## monoclinic CdSSeZn (Pm, #6)
SevenNet-0 (machine-learned potential) results
excess enthalpy over a mechanical mixture of R3m Zn₂SSe and R3m Cd₂SSe: 13.60 meV atom⁻¹